First-principles data

1. ordered In$_2$Te$_{0.5}$S$_{0.5}$ in C2/m, (2,2) superlattice: PET-MAD-S 1.6 (machine-learned potential) mean atomic volume 27.8 Å³ per atom